Simulation summary

At the ωB97M-V/SMD//B3LYP-D4 level, the second intermediate in the aqueous cleavage of the Zr-N bond of Zr(OH)3-NHZr(OH)3 (a cluster model of the oxidised surface of a nitride of Zr) by HF2⁻ (3 further explicit waters, etchant at 1 mol/L, a path on which the metal first binds the new group; at this point: with the bond whole and a new group other than water on the metal) shows a Zr(central)–N(leaving) Wiberg index of 0.50, a q$_{IAO}$(central Zr) of 1.80 e and an IAO partial charge of the leaving nitrogen atom of -0.99 e.